1. Hf6W2C7 (P-3m1): DFT (r2SCAN) ΔHf -0.84 eV per atom
2. Ba5In3 (I4/mcm, tetragonal): r²SCAN+rVV10 ΔHf -0.45 eV per atom
3. MnCrO4 (Cmcm, orthorhombic): r²SCAN+U ΔHf -1.89 eV per atom
4. Sn2SbSe2I3 (Cmc21): r²SCAN+rVV10 ΔHf -0.39 eV per atom
5. Be2ThB2O7 (Pmn21): hybrid DFT (HSE06) ΔHf -2.98 eV per atom
6. Li7Ge2 (Cmmm, orthorhombic): DFT (PBE) ΔHf -0.33 eV per atom
7. MgCoMnF6 (C2/m): r²SCAN+U ΔHf -3.05 eV per atom
8. CeCoSi (Pnma, orthorhombic): DFT (r2SCAN) ΔHf -0.61 eV per atom
9. Ba4CrCoAs4 (P-1): DFT (r2SCAN) ΔHf -0.98 eV per atom
10. GdLuN2 (R-3m, rhombohedral): DFT (PBE) ΔHf -1.64 eV per atom
11. BeBrCl (Ima2, orthorhombic): hybrid DFT (HSE06) ΔHf -1.36 eV per atom
12. Hg3MnO2F6 (R-3m, rhombohedral): r²SCAN+U+rVV10 ΔHf -1.72 eV per atom